{"compound": "bare TiN(100) surface", "system": "ordered monolayer of the alcohol C4H10O (R-OH → RO* + ½ H2, R = butyl), 3.2 molecules per nm², 2 per cell", "method": "rev-vdW-DF2", "remark": "this kind of calculation missed its lab check; such tilts were far too large", "average inclination of the tails to the substrate normal [deg]": 81}
{"compound": "uncoated rutile-phase TiO₂(110)", "system": "ordered monolayer of the carboxylic acid C12H25NO2 (R-COOH → RCOO* + H*, R = 11-aminoundecyl, H* on a surface anion), 3.49 molecules per nm², 2 per cell", "method": "rev-vdW-DF2", "remark": "this kind of calculation missed its lab check; sensitive to the slab's thickness; such tilts were far too large; protons moved, so the layer isn't quite the equation's product", "average inclination of the tails to the substrate normal [deg]": 52.5}